Simulation summary

Within DFT (PBEsol), tetragonal MoBaO4 (remark: the highest polar mode's) is found to have a TO phonon frequency at Γ of 805 cm⁻¹.
Within DFT (r2SCAN), PtSe2 (P-3m1) (remark: the highest polar mode's) is found to have a TO phonon frequency at Γ of 230 cm⁻¹.
antifluorite Mg2Si was studied in DFT (PBEsol), where its TO phonon frequency at Γ equals 280 cm⁻¹. In the lab, it shows a zone-centre TO phonon of 271 cm⁻¹ (300 K, dispersive Fourier reflection spectroscopy).
scheelite-type MoCaO4 was studied in r2SCAN0 (remark: the highest polar mode's), where its TO phonon frequency at Γ equals 827 cm⁻¹.
altaite (PbTe) was studied in PBE+D3, where its TO phonon frequency at Γ equals 46.7 cm⁻¹. Experimentally, PbTe (Fm-3m) has a zone-centre TO phonon of 32 cm⁻¹.
Within DFT (r2SCAN), wurtzite ZnO (No. 186) (remark: the highest polar mode's) is found to have a TO phonon frequency at Γ of 399 cm⁻¹. Experimentally, it has a zone-centre TO phonon of 407 cm⁻¹ (wurtzite, Raman scattering).
rock-salt SrS (Fm-3m) was studied in optB88-vdW, where its TO phonon frequency at Γ equals 186 cm⁻¹. In the lab, it shows a zone-centre TO phonon of 194 cm⁻¹ (NaCl type).
NaCl-type SnTe was studied in LAK (remark: negative for an imaginary frequency, so the structure is unstable in this method), where its TO phonon frequency at Γ equals -104 cm⁻¹. Experimentally, it has a zone-centre TO phonon of 3.2 meV, or 25.8 cm⁻¹ (rock salt, 4 K).